First-principles data

Formula	Symmetry	System	Functional	Remark	Result
Yb3Pd4	R-3	neutral palladium monovacancy (V_Pd) (site 1 of 3), Pd-rich limit, 28-atom supercell	DFT (PBEsol)	-	E_form 1.14 eV
Hf5C4N	I4/m	(001) face, slab thickness = 6.9 Å	r2SCAN meta-GGA	-	surface energy 1.87 J/m^2
CaCoCuGe2	I-4m2	neutral Ge-on-Co antisite, 25-atom cell	HSE06 hybrid DFT	doubtful: the cells may be in different spin or electronic states, so their differences needn't come from the stated change	density of electronic states g(E) within roughly 0.4 eV on either side of the Fermi level 0.231 states/eV per atom; spin polarisation near the Fermi level 5.58 %; cell spin magnetic moment 6.449 μ_B; largest on-site spin moment 1.709 μ_B
Mo2Ru4CuAl	R-3m	-	r2SCAN+D3(BJ)+SOC	-	density of electronic states g(E) within roughly 0.2 eV on either side of the Fermi level 0.230 states/eV per atom
YSc4Al3N8	R3m	-	SevenNet-l3i5+D3(BJ) (machine-learned potential)	-	E_form -1.70 eV/atom
ordered Hf0.25Zr0.5Ti0.25SiO4	P-4m2	-	DFT (PBEsol)	-	mh* (harmonic average over directions) 2.289 m_0; median photon energy hν for optical transitions 8.355 eV; alloy formation enthalpy from the I-4m2 parent compounds ZrTiSi2O8 and HfZrSi2O8 3.247 meV atom⁻¹
In4Se3S2	C2/m	-	r2SCAN meta-GGA	-	E_form -0.64 eV/atom
Mg3Cd3STe5	P3m1	neutral sulfur monovacancy (V_S), 48-atom host supercell	HSE06 hybrid DFT	-	calculated max. energy gap near EF 1.202 eV; calculated energy gap between occupied and unoccupied states 1.202 eV
Y3Cu2Zn4	C2/m	(001) face, slab thickness = 7.6 Å	r2SCAN meta-GGA	-	surface energy 1.18 J/m^2
In4AlP4Sb	Cm	(11-20) surface, 6.3 Å film	HLE17	-	ionization potential 6.11 eV
Lu2Au2In	P4/mbm	(100) face, slab thickness = 7.7 Å	DFT (PBEsol)	doubtful	density of electronic states g(E) within roughly 0.2 eV on either side of the Fermi level 0.679 states/eV per atom
ordered CaMg1.5Zn0.5	P63/mmc	-	OFR2	-	calculated bandgap energy 0.00 eV
In3B3P5As	P3m1	-	r2SCAN+SOC	-	density of electronic states g(E) within roughly 0.4 eV on either side of the Fermi level 0.089 states/eV per atom
ordered Sc5Sb1.5As1.5	P-62m	neutral antimony interstitial (Sb_i), 32-atom simulation cell, with respect to the elemental phases	mBEEF	doubtful: it includes the strain energy of another functional's geometry	E_form -1.42 eV
ZnAlNO	Pca21	(100) face, slab thickness = 5.5 Å	r2SCAN meta-GGA	-	surface energy 1.48 J/m^2
MoMnGaC	P63mc	neutral Mo-on-Ga antisite, 32-atom cell	r2SCAN meta-GGA	doubtful: the cell, or its vacuum, may be too small for this result	average outward breathing displacement of the defect's nearest neighbours 0.008 Å